According to LAK, γ-SnF2 (P41212) (+1% biaxial strain in the (001) plane) has an energy relative to the unstrained cell of 0.167 meV/atom and a mean in-plane stress, positive in tension of 0.441 GPa.